crystal; symmetry; system; theory; remark; ionization potential [eV]
Li1 Na1 Te1 (010) surface; #62; 9.1 Å film; TASK; -; 4.74
O3 Pb2 (001) surface; #62; 5.9 Å film; r2SCAN+rVV10; -; 5.62
HgGa2Se2; C2/m; (010) surface, 7.5 Å film; hybrid DFT (HSE06); -; 4.68
Bi1 Br1 O2 Sr1 (010) surface; #11; 10.6 Å film; hybrid DFT (HSE06); -; 5.90
Ba2 Cd1 P2 (100) surface; #36; 8.9 Å film; BLYP; -; 2.55
Mo4 S4 Se6 W1; -; Te replacing Se (site 1 of 6) in a sheet, 1 in 12; DFT (r2SCAN); doubtful; 5.88
Pt4S2Se3Te3; -; sheet; r2SCAN+D3(BJ)-ATM; doubtful; 4.46
Ba2 I2 Mg1 S2 (100) surface; #139; 12.4 Å film; hybrid DFT (HSE06); -; 4.99
Ba1 F6 V1 (11-20) surface; #166; 3.7 Å film; DFT (r2SCAN); -; 6.14
At1 La1 O1; -; neutral missing O atom in a sheet, 24-atom cell; optPBE-vdW; -; 3.94
Cs1 S3 Sn1 (110) surface; #2; 14.4 Å film; r2SCAN+rVV10+SOC; -; 5.42
Br6 Li2 U1; #163; two-dimensional (2D) nanosheet, 2 layers; HISS; not the ground state; 8.63
Cd3 Mg2 Se1 Te4 (11-20) surface; #160; 6.8 Å film; DFT (PBEsol); -; 5.49
In3Ga2As4Sb; Cm; (010) surface, 6.4 Å film; DFT (r2SCAN); -; 5.13
S1 Se7 Sn4; -; two-dimensional (2D) nanosheet; optB86b-vdW; doubtful; 6.16
Hg1 S2 Zn1; -; (11-20)-oriented slab, about 8 Å thick (on the ordered crystal's own axes), with Se for the outermost S; HSEsol; -; 6.36
BaSn2Te3; P-3m1; (10-10) surface, 15.9 Å film; DFT (r2SCAN); -; 4.58
Ag1 Se2 Y1 (100) surface; #113; 9.9 Å film; TASK; -; 6.21
Ga1 In1 N3 Y1 (100) surface; #4; 10.6 Å film; hybrid DFT (HSE06); -; 6.32
Sb2 Se6 Sn3 (10-11) surface; #162; 9.3 Å film; DFT (PBEsol); -; 4.09
Mo4 S1 Se7; #160; two-dimensional (2D) nanosheet, 2 layers; HSE06+D3; doubtful; 5.52
Ba2 P1 Sb1 Sn1 (100) surface; #11; 7.4 Å film; TM; -; 2.93
Bi1 Ir1 S1 (100) surface; #29; 12.3 Å film; hybrid DFT (HSE06); -; 4.87
Cu1 Lu1 O3 (100) surface; #62; 12.2 Å film; DFT (PBEsol); -; 6.01
As1 P1 Sr2 Zn1; -; (100)-oriented slab, about 14 Å thick (on the ordered crystal's own axes); EV93; -; 2.76
S1 Se3 Sr4 (010) surface; #13; 8.7 Å film; hybrid DFT (HSE06); -; 4.76
TiGeO4; C2/m; (100) surface, 4.7 Å film; DFT (LDA); -; 6.40
Ag2 Ba1 Se2 Si1 Te2 (110) surface; #42; 7.3 Å film; HISS; -; 6.09
Ag2 Hg1 S3 Si1 Te1 (010) surface; #8; 11.9 Å film; HSEsol; -; 6.29
O4 Ti1 Zr1 (110) surface; #109; 9.4 Å film; DFT (r2SCAN); -; 7.73
Ra1 S3 Sr2 (11-20) surface; #164; 8.7 Å film; hybrid DFT (HSE06); -; 4.62
zinc-blende BePo (110) surface; #216; 8.2 Å film; DFT (PBEsol); -; 4.80